Computed values

With r²SCAN ΔSCF on r²SCAN+rVV10 geometries, we obtain for a C atom (in C4H12N2Si; bonded to 3 H and N; one of 4 alike) of reacted SiH2(NMe2)2 (split into C4H13N2Si (on Ru) and H (on Ru)) on adsorbate-free Ru (0001) facet (coverage = 0.99/nm2) (remark: not checked against measurements; other products may be lower; the hole is probably overscreened in this small cell; a charge-transfer final state, so the main line may lie higher) a core-level C 1s binding-energy shift (relative to C bonded to 3 H and N in gaseous SiH2(NMe2)2, after adding the adsorbate-free surface's work function) of -0.50 eV and a final-state (screening) part of the C 1s shift (relative to C bonded to 3 H and N in gaseous SiH2(NMe2)2, after adding the adsorbate-free surface's work function) of -1.71 eV.

With PBEsol ΔSCF on r²SCAN+rVV10 geometries, we obtain for a C atom (in C6H16HfN2; bonded to 2 H, N and C; C-N 1.45 Å, C-C 1.52 Å) of the adsorbed product of the step O-H* + O-Hf(NEtMe)3* → (O)2Hf(NEtMe)2* + HNEtMe (earlier: Hf(NEtMe)4 binds at O-H and loses NEtMe as HNEtMe) on hydroxyl-covered monoclinic HfO2(-111) with OH densities of 2.3 nm⁻² (terminal) and 2.3 nm⁻² (bridging) (coverage = 0.76/nm2) (remark: not checked against measurements; the product may have lower forms) a C 1s chemical shift referenced to the carbon atom bonded to 2 H, N and C in the free tetrakis(ethylmethylamido)hafnium molecule of -0.14 eV.